Calculated properties

We ran PBEsol on polar orthorhombic (Pca21) ZrO2 with Ce on 6.25% of the cation sites (clamped to the polar phase's (111) plane at +2% biaxial strain, in its own lowest orientation, one quasi-random Zr30Ce2O64 cell) (remark: not checked against measurements) and found that its pseudocubic lattice parameter, shortest axis is 5.121 Å, its intermediate edge length of the pseudocubic cell is 5.131 Å and its longest pseudocubic lattice parameter is 5.318 Å.
When t-phase ZrO2 (P42/nmc) doped with 12.5% Ta (cation-site basis) and 6.25% N (anion-site basis) (fully relaxed, single Zr28Ta4O60N4 SQS) is calculated with PBEsol (remark: not checked against measurements), the pseudocubic lattice parameter, shortest axis is 5.066 Å, the intermediate edge length of the pseudocubic cell is 5.069 Å and the longest pseudocubic lattice parameter is 5.213 Å.
When monoclinic (P21/c) Hf0.5Zr0.5O2 with Mg on 3.12% of the cation sites and compensating vacancies on 1.56% of the O sites (clamped to the polar phase's (001) plane at -3% biaxial strain, in its own lowest orientation, one quasi-random Zr16Hf15MgO63 cell) is calculated with PBEsol (remark: not checked against measurements), the pseudocubic lattice parameter, shortest axis is 4.882 Å, the intermediate edge length of the pseudocubic cell is 5.077 Å and the longest pseudocubic lattice parameter is 5.404 Å.
When magnesium-doped tetragonal HfO2 (space group P42/nmc) with Mg on 3.12% of its cation sites and compensating vacancies on 1.56% of its O sites (in-plane lattice fixed to the polar phase's (111) plane at +3% biaxial strain, most stable orientation of this phase, one Hf31MgO63 special quasirandom structure) is calculated with PBEsol (remark: not checked against measurements; the tetragonal cell is distorted, and is tetragonal only on average), the pseudocubic lattice parameter, shortest axis is 5.086 Å, the intermediate edge length of the pseudocubic cell is 5.098 Å and the longest pseudocubic lattice parameter is 5.233 Å.
We ran LDA on ZrO2 with the monoclinic P21/c structure, Sr acceptors on 3.12% of the cation sublattice, O-site vacancies (1.56%) providing charge compensation (in-plane lattice fixed to the polar phase's (001) plane at +3% biaxial strain, most stable orientation of this phase, one Zr31SrO63 special quasirandom structure) (remark: not checked against measurements) and found that its pseudocubic lattice parameter, shortest axis is 5.082 Å, its intermediate edge length of the pseudocubic cell is 5.172 Å and its longest pseudocubic lattice parameter is 5.379 Å.
We ran r2SCAN on Ti-doped monoclinic ZrO2 (P21/c) with 12.5% of cation sites substituted (in-plane lattice fixed to the polar phase's (111) plane at -2% biaxial strain, most stable orientation of this phase, one Zr28Ti4O64 special quasirandom structure) (remark: not checked against measurements; the monoclinic phase is strongly distorted) and found that its pseudocubic lattice parameter, shortest axis is 5.051 Å, its intermediate edge length of the pseudocubic cell is 5.148 Å and its longest pseudocubic lattice parameter is 5.369 Å.
We ran r²SCAN+rVV10 on t-HfO2 (space group P42/nmc) with 6.25% Si on cation sites and 3.12% uncompensated V_O per O site (fully relaxed, single Hf30Si2O62 SQS) (remark: not checked against measurements) and found that its pseudocubic lattice parameter, shortest axis is 5.013 Å, its intermediate edge length of the pseudocubic cell is 5.033 Å and its longest pseudocubic lattice parameter is 5.177 Å.
We ran LDA on polar Pca2₁ HfO2 containing Sr on 3.12% of cation sites together with compensating O-site vacancies on 1.56% of O sites (in-plane lattice fixed to the polar phase's (111) plane at 0% biaxial strain, most stable orientation of this phase, one Hf31SrO63 special quasirandom structure) (remark: not checked against measurements) and found that its pseudocubic lattice parameter, shortest axis is 4.983 Å, its intermediate edge length of the pseudocubic cell is 5.019 Å and its longest pseudocubic lattice parameter is 5.193 Å.
We ran HSE06 on yttrium–gallium co-doped tetragonal Hf0.5Zr0.5O2 (P42/nmc), on 3.12% and 3.12% of cation sites respectively, with 1.56% of O sites vacant as compensation (fully relaxed, single Hf15Zr15YGaO63 SQS) (remark: not checked against measurements; the tetragonal cell is distorted, and is tetragonal only on average) and found that its pseudocubic lattice parameter, shortest axis is 5.076 Å, its intermediate edge length of the pseudocubic cell is 5.087 Å and its longest pseudocubic lattice parameter is 5.193 Å.
We ran LDA on lanthanum-doped tetragonal ZrO2 (space group P42/nmc) with La on 6.25% of its cation sites and compensating vacancies on 1.56% of its O sites (in-plane lattice fixed to the polar phase's (111) plane at 0% biaxial strain, most stable orientation of this phase, one Zr30La2O63 special quasirandom structure) (remark: not checked against measurements) and found that its pseudocubic lattice parameter, shortest axis is 5.074 Å, its intermediate edge length of the pseudocubic cell is 5.077 Å and its longest pseudocubic lattice parameter is 5.157 Å.
We ran HSE06 on monoclinic (P21/c) Hf0.5Zr0.5O2 with La on 3.12% of the cation sites, Ga on 3.12% of the cation sites and compensating vacancies on 1.56% of the O sites (stress-free, one quasi-random Hf15Zr15LaGaO63 cell) (remark: not checked against measurements) and found that its pseudocubic lattice parameter, shortest axis is 5.144 Å, its intermediate edge length of the pseudocubic cell is 5.182 Å and its longest pseudocubic lattice parameter is 5.327 Å.
We ran r2SCAN on monoclinic (P21/c) ZrO2 with uncompensated vacancies on 1.56% of the O sites (clamped to the polar phase's (001) plane at 0% biaxial strain, in its own lowest orientation, Zr32O63 cell) (remark: not checked against measurements) and found that its pseudocubic lattice parameter, shortest axis is 5.073 Å, its intermediate edge length of the pseudocubic cell is 5.284 Å and its longest pseudocubic lattice parameter is 5.298 Å.
When tetragonal (P42/nmc) ZrO2 with Y on 6.25% of the cation sites and compensating vacancies on 1.56% of the O sites (stress-free, one quasi-random Zr30Y2O63 cell) is calculated with PBEsol, the pseudocubic lattice parameter, shortest axis is 5.084 Å, the intermediate edge length of the pseudocubic cell is 5.090 Å and the longest pseudocubic lattice parameter is 5.158 Å.
We ran LDA on antipolar orthorhombic (Pbca) ZrO2 with La on 12.5% of the cation sites and compensating vacancies on 3.12% of the O sites, with the dopants filling adjacent cation planes in turn, normal to the polar phase's c axis (relaxed lattice, Zr28La4O62 simulation cell) (remark: not checked against measurements; the antipolar phase is strongly distorted) and found that its pseudocubic lattice parameter, shortest axis is 5.073 Å, its intermediate edge length of the pseudocubic cell is 5.140 Å and its longest pseudocubic lattice parameter is 5.195 Å.
We ran PBEsol on calcium-doped tetragonal HfO2 (space group P42/nmc) with Ca on 3.12% of its cation sites and compensating vacancies on 1.56% of its O sites (in-plane lattice fixed to the polar phase's (001) plane at -3% biaxial strain, most stable orientation of this phase, one Hf31CaO63 special quasirandom structure) (remark: not checked against measurements) and found that its pseudocubic lattice parameter, shortest axis is 4.870 Å, its intermediate edge length of the pseudocubic cell is 5.075 Å and its longest pseudocubic lattice parameter is 5.212 Å.
When the polar Pca2₁ phase of ZrO2 with 6.25 cat.% Si (in-plane lattice fixed to the polar phase's (001) plane at +2% biaxial strain, most stable orientation of this phase, one Zr30Si2O64 special quasirandom structure) is calculated with r²SCAN+rVV10 (remark: not checked against measurements; the best-oriented polar phase is strongly distorted), the pseudocubic lattice parameter, shortest axis is 4.995 Å, the intermediate edge length of the pseudocubic cell is 5.150 Å and the longest pseudocubic lattice parameter is 5.412 Å.